## BiSb3Te6 in Imm2, no. 44
r²SCAN+SOC results
remark: doubtful: it includes the strain energy of another functional's geometry
formation enthalpy: 0.0 eV per atom

## VTa2NbC4 in R3m, no. 160
r²SCAN+SOC results
remark: doubtful: it includes the strain energy of another functional's geometry
formation enthalpy: -0.7 eV per atom

## Y2ZrAs3 in I4/mmm
PBEsol results
formation enthalpy: -1.4 eV per atom

## HfTiZr8In2 in C2/m
r²SCAN results
formation enthalpy: -0.1 eV per atom

## CrMoRu6 in P-6m2, no. 187
SevenNet-l3i5 (machine-learned potential) results
formation enthalpy: 0.0 eV per atom

## Rh3Pt in P4/mmm, no. 123
HSE06 results
remark: doubtful: it includes the strain energy of another functional's geometry
formation enthalpy: 0.0 eV per atom

## ordered Hf1.5Zr0.5Pd in P4mm, no. 99
PET-OMAD-S (machine-learned potential) results
formation enthalpy: -0.5 eV per atom

## Ta2Mo4BC3 in Amm2
TM results
formation enthalpy: 0.0 eV per atom

## AuIn in P6_3/mmc, no. 194
PET-OMat-S (machine-learned potential) results
formation enthalpy: -0.2 eV per atom
measured: AuIn (phase not stated): formation enthalpy = -10.8 kcal/mol (298.15 K)

## HfTiTaPd in P4mm
r²SCAN+SOC results
remark: doubtful: it includes the strain energy of another functional's geometry
formation enthalpy: -0.3 eV per atom

## zinc monoselenide in R3m, no. 160
LDA results
remark: doubtful: it includes the strain energy of another functional's geometry
formation enthalpy: -0.6 eV per atom
measured: ZnSe (F-43m): formation enthalpy = -163 kJ/mol

## V7Ru in I4/mmm, no. 139
AM05 results
remark: doubtful: it includes the strain energy of another functional's geometry
formation enthalpy: -0.2 eV per atom

## GaAlBAs3 in Imm2, no. 44
HSE06 results
formation enthalpy: -0.2 eV per atom

## ScTiNi4AlGa in Imm2
rMS-RPBEl results
remark: doubtful: it includes the strain energy of another functional's geometry
formation enthalpy: -0.6 eV per atom

## W3ReSSe7 in Pm, no. 6
r²SCAN+rVV10 results
formation enthalpy: -0.5 eV per atom

## beta-diindium trisulfide
PBEsol results
formation enthalpy: -0.6 eV per atom
measured: formation enthalpy = -82.8 kcal/mol (Knudsen mass spectrometry)

## BaInAlTe4 in P4/nbm, no. 125
HSE06 results
formation enthalpy: -1.0 eV per atom

## Hf2Mn3Fe in P63/mmc
r²SCAN+rVV10 results
formation enthalpy: -0.1 eV per atom

## Ba2SnTe3 in P-3m1, no. 164
LDA results
remark: doubtful: it includes the strain energy of another functional's geometry
formation enthalpy: -1.2 eV per atom

## MgZr2Ti in P4/mmm, no. 123
r²SCAN results
formation enthalpy: 0.0 eV per atom

## Y3Au3Ag3InGa2 in Imm2, no. 44
PBEsol results
formation enthalpy: -0.5 eV per atom

## GdFe2B2 in I4/mmm, no. 139
PBEsol results
formation enthalpy: -0.5 eV per atom

## K2HfHF5 in Amm2, no. 38
HSE06 results
remark: doubtful: it includes the strain energy of another functional's geometry
formation enthalpy: -3.0 eV per atom

## Fe2CoNi3 in Cmmm
HSE06 results
remark: doubtful: it includes the strain energy of another functional's geometry
formation enthalpy: -0.2 eV per atom